## W substituting for Si at the coincidence interface of C54 TiSi2(001) with bcc Ta(110), one solute atom per 1.18 nm², matched at 6:15 surface cells, rotated by 10.7°, Ta strained by 1.6% and 0.2%, with a the shortest axis and c the longest
RPBE results
remark: the same calculation in r2SCAN missed its lab check; an idealized interface, with no sites tried inside the Ta; the conductor would break within itself first
ΔW_sep per solute atom (Rice-Wang), solute on the TiSi2 fracture surface, negative for embrittlement: 0.28 eV

## interstitial Cu at the (10-11) twin boundary in WC-type TaN, one solute atom per 0.90 nm²
r2SCAN results
remark: not checked against measurements
free-surface minus interface segregation energy per solute atom (Rice-Wang, negative = embrittling), with the most stable site on either fracture surface: -4.42 eV
W_sep(segregated) − W_sep(clean), solute at the lowest-energy site on either fracture surface: -0.78 J m-2
FS segregation energy of the solute from an interstitial site in bulk TaN, minimum-energy site on either fracture surface (negative = bound): -7.32 eV

## La at the coincidence boundary between Mo (001) and TiN (001), one solute atom per 0.79 nm², matched at 8:9 surface cells, rotated by 45°, TiN strained by -0.7% and -0.7%
r2SCAN results
remark: this method missed its lab check; an idealized interface, with no sites tried inside the TiN
ΔW_sep per solute atom (Rice-Wang), solute on the TiN fracture surface, negative for embrittlement: 1.32 eV
change in ideal work of separation per unit area on solute segregation, solute remaining on the TiN surface: 0.27 J m-2

## Nb at the coincidence interface of Mo(110) with two sheets of graphene, one solute atom per 1.12 nm², matched at 16:22 surface cells, rotated by 6.2°, graphene strained by -0.1% and -2.6%
rev-vdW-DF2 results
remark: the same calculation in r2SCAN missed its lab check; an idealized interface, with no sites tried inside the graphene
Rice–Wang ΔW_sep per solute atom (solute on the graphene fracture surface, < 0 if embrittling): 6.70 eV

## hafnium at the coincidence-lattice interface between the (110) face of Mo and the (0001) face of Ru, one solute atom per 1.05 nm², matched at 15:16 surface cells, rotated by 24.7°, Ru strained by 3% and 0.9%
r2SCAN results
remark: this method missed its lab check; an idealized interface, with no sites tried inside the Ru
effect of solute on work of separation, per solute atom, Rice-Wang (positive = cohesion-enhancing, negative = embrittling), Ru-side fracture surface carrying the solute: 0.12 eV
ΔW_sep (solute on the Ru fracture surface): 0.02 J m-2

## Ge at the coincidence-lattice interface between Cu(111) and Si-terminated 3C-SiC(111), one solute atom per 0.72 nm², matched at 13:9 surface cells, rotated by 13.9°, SiC strained by -1.4% and -1.4%
RPBE results
remark: the same calculation in r2SCAN missed its lab check; an idealized interface, with no sites tried inside the SiC; the conductor would break within itself first; includes a transfer of charge that parted faces wouldn't have
ΔW_sep per solute atom (Rice-Wang), solute on the SiC fracture surface, negative for embrittlement: -1.15 eV

## S substituting for Ir at the metastable form of the coincidence interface of IrAl(110) with O-terminated α-quartz SiO2(0001), one solute atom per 1.27 nm², matched at 10:6 surface cells, rotated by 0°, SiO2 strained by 1.4% and -0.6%
PBEsol results
remark: the same calculation in r2SCAN missed its lab check; an idealized interface, with no sites tried inside the SiO2; the partner has distorted; the clean interface may be only metastable; the fracture surfaces are metastable; the conductor would break within itself first; the bare oxygen-rich face may have a lower form
ΔW_sep per solute atom (Rice-Wang), solute on the IrAl fracture surface, negative for embrittlement: -1.82 eV

## Sn substituting for Si at the (011) twin boundary in MnP-type NiSi, one solute atom per 0.66 nm²
r2SCAN results
remark: not checked against measurements
free-surface minus interface segregation energy per solute atom (Rice-Wang, negative = embrittling), with the most stable site on either fracture surface: -1.55 eV
W_sep(segregated) − W_sep(clean), solute at the lowest-energy site on either fracture surface: -0.37 J m-2
free-surface segregation energy ΔE_seg^FS in NiSi, relative to the solute on a substitutional bulk site, for the most stable site on either fracture surface (negative = segregation favored): -1.69 eV

## Sb_Si substitutional defect at the coincidence-site-lattice interface of Si-terminated CoSi2(111) and Ti(0001), one solute atom per 0.86 nm², matched at 7:12 surface cells, rotated by 10.9°, Ti strained by -2.2% and -2.2%
RPBE results
remark: the same calculation in r2SCAN missed its lab check; an idealized interface, with no sites tried inside the Ti; the partner has distorted; the fracture surfaces are metastable; the interface was relaxed in a higher electronic state; the conductor would break within itself first
effect of solute on work of separation, per solute atom, Rice-Wang (positive = cohesion-enhancing, negative = embrittling), Ti-side fracture surface carrying the solute: -1.99 eV

## Zr_Al substitutional defect at the (112) symmetric [1-10]-tilt grain boundary in θ-CuAl2, one solute atom per 0.83 nm²
PBEsol results
remark: not checked against measurements; the fracture surfaces are metastable
solute-induced change in the work of separation per solute atom in the Rice-Wang model, solute staying where cleavage leaves it (negative = embrittling): 1.76 eV

## Sb at the coincidence interface of Cu(111) with bcc Ta(110), one solute atom per 0.78 nm², matched at 14:10 surface cells, rotated by 10.2°, Ta strained by 3.1% and -2.7%
PBEsol results
remark: the same calculation in r2SCAN missed its lab check; an idealized interface, with no sites tried inside the Ta; the conductor would break within itself first
effect of solute on work of separation, per solute atom, Rice-Wang (positive = cohesion-enhancing, negative = embrittling), Ta-side fracture surface carrying the solute: -1.71 eV

## Si→P substitution at the coincident-site-lattice interface of C54 TiSi2(001) and TaN(0001) (WC type, Ta-terminated), one solute atom per 1.38 nm², matched at 7:19 surface cells, rotated by 4.2°, TaN strained by -1.2% and -1.8%, with a the shortest axis and c the longest
RPBE results
remark: the same calculation in r2SCAN missed its lab check; an idealized interface, with no sites tried inside the TaN; the conductor would break within itself first
ΔW_sep per solute atom (Rice-Wang), solute on the TiSi2 fracture surface, negative for embrittlement: 0.09 eV

## Zr_Al at the Σ3 (112)[1-10] STGB in CsCl-type RhAl, one solute atom per 0.87 nm²
r2SCAN results
remark: not checked against measurements
free-surface minus interface segregation energy per solute atom (Rice-Wang, negative = embrittling), with the most stable site on either fracture surface: -0.16 eV
W_sep(segregated) − W_sep(clean), solute at the lowest-energy site on either fracture surface: -0.03 J m-2
free-surface segregation energy ΔE_seg^FS in RhAl, relative to the solute on a substitutional bulk site, for the most stable site on either fracture surface (negative = segregation favored): -0.82 eV

## Cr segregant at the Ti-terminated Ru(0001)/TiN(111) coincidence interface, one solute atom per 1.01 nm², matched at 16:13 surface cells, rotated by 13.9°, TiN strained by 0.3% and 0.3%
RPBE results
remark: the same calculation in r2SCAN missed its lab check; an idealized interface, with no sites tried inside the TiN; the conductor would break within itself first
ΔW_sep per solute atom (Rice-Wang), solute on the TiN fracture surface, negative for embrittlement: 0.91 eV

## interstitial C at the coincidence interface of B20 CoSi(001) with TiN(001), one solute atom per 0.77 nm², matched at 4:9 surface cells, rotated by 0°, TiN strained by -2.4% and -2.4%
RPBE results
remark: the same calculation in r2SCAN missed its lab check; an idealized interface, with no sites tried inside the TiN; the interface was relaxed in a higher electronic state; the host has moments that may be an artifact
ΔW_sep per solute atom (Rice-Wang), solute on the CoSi fracture surface, negative for embrittlement: 0.35 eV

## Cl substituting for Si at the coincidence interface of B20 CoSi(001) with two sheets of graphene, one solute atom per 0.77 nm², matched at 4:15 surface cells, rotated by 15°, graphene strained by 0.8% and -3%
r²SCAN+rVV10 results
remark: the same calculation in r2SCAN missed its lab check; an idealized interface, with no sites tried inside the graphene; r2SCAN probably overstates its magnetism; may not be fully relaxed; the host has moments that may be an artifact; the interface was relaxed in a higher electronic state
Rice–Wang ΔW_sep per solute atom (solute on the graphene fracture surface, < 0 if embrittling): 2.59 eV
ΔW_sep/A with the solute on the graphene cleavage surface: 0.54 J m-2

## Ru substituting for Co at the coincidence interface of Si-terminated CoSi2(111) with two sheets of graphene, one solute atom per 1.10 nm², matched at 3:7 surface cells, rotated by 10.9°, graphene strained by 0.1% and 0.1%
RPBE+D4 results
remark: the same calculation in r2SCAN missed its lab check; an idealized interface, with no sites tried inside the graphene
ΔW_sep per solute atom (Rice-Wang), solute on the CoSi2 fracture surface, negative for embrittlement: 0.03 eV

## interstitial C at the coincidence interface of NiAl(110) with N-terminated wurtzite AlN(000-1), one solute atom per 0.93 nm², matched at 8:11 surface cells, rotated by 12.4°, AlN strained by 3.7% and -2.7%
RPBE results
remark: the same calculation in r2SCAN missed its lab check; an idealized interface, with no sites tried inside the AlN; the conductor would break within itself first
ΔW_sep per solute atom (Rice-Wang), solute on the NiAl fracture surface, negative for embrittlement: -0.03 eV

## interstitial F in the coincidence interface of NiSi2(111), terminated by Si, with TiN(111), terminated by N, one solute atom per 0.88 nm², matched at 7:12 surface cells, rotated by 10.9°, TiN strained by -2.8% and -2.8%
r2SCAN results
remark: this method missed its lab check; an idealized interface, with no sites tried inside the TiN; the fracture surfaces are metastable; the conductor would break within itself first
ΔW_sep per solute atom (Rice-Wang), solute on the TiN fracture surface, negative for embrittlement: -1.53 eV
change in ideal work of separation per unit area on solute segregation, solute remaining on the TiN surface: -0.28 J m-2

## Cl at the coincidence interface between Ru(0001) and bilayer graphene, one solute atom per 0.82 nm², matched at 13:16 surface cells, rotated by 13.9°, graphene strained by -1% and -1%
r²SCAN+rVV10 results
remark: the same calculation in r2SCAN missed its lab check; an idealized interface, with no sites tried inside the graphene
effect of solute on work of separation, per solute atom, Rice-Wang (positive = cohesion-enhancing, negative = embrittling), Ru-side fracture surface carrying the solute: -3.37 eV
ΔW_sep (solute on the Ru fracture surface): -0.66 J m-2

## H at the Σ5 (210)[001] symmetric tilt grain boundary in fcc Al, one solute atom per 0.89 nm²
RPBE results
remark: only its sign in r2SCAN was checked against measurements
free-surface minus interface segregation energy per solute atom (Rice-Wang, negative = embrittling), with the most stable site on either fracture surface: -0.52 eV

## Cl at the Σ11 (113)[1-10] symmetric tilt grain boundary in fcc Au, one solute atom per 0.71 nm²
PBEsol results
remark: only its sign in r2SCAN was checked against measurements
free-surface minus interface segregation energy per solute atom (Rice-Wang, negative = embrittling), with the most stable site on either fracture surface: -2.41 eV

## Mo solute atom in the Σ9 (114)/[1-10] symmetric tilt GB of face-centred cubic Rh, one solute atom per 1.23 nm²
RPBE results
remark: only its sign in r2SCAN was checked against measurements; the fracture surfaces are metastable
free-surface minus interface segregation energy per solute atom (Rice-Wang, negative = embrittling), with the most stable site on either fracture surface: -0.27 eV

## interstitial B at the metastable form of the coincidence interface of RuAl(110) with O-terminated α-quartz SiO2(0001), one solute atom per 1.26 nm², matched at 10:6 surface cells, rotated by 0°, SiO2 strained by 1.1% and -1%
RPBE results
remark: the same calculation in r2SCAN missed its lab check; an idealized interface, with no sites tried inside the SiO2; the partner has distorted; the clean interface may be only metastable; it's nearly two separate defects in one place; may depend strongly on the coverage; the host has moments that may be an artifact; the interface was relaxed in a higher electronic state; the conductor would break within itself first; the fracture surfaces are metastable; the bare oxygen-rich face may have a lower form
ΔW_sep per solute atom (Rice-Wang), solute on the RuAl fracture surface, negative for embrittlement: -0.04 eV